Simulation summary

r2SCAN+D3(BJ) gives cubic GaB$_3$N$_4$ (space group P$\bar{4}$3m, no. 215) a hole effective mass m$_h$* harmonically averaged over directions of 0.653 m0 and a mixing energy relative to GaN and BN in the F$\bar{4}$3m structure of 380.6 meV per atom.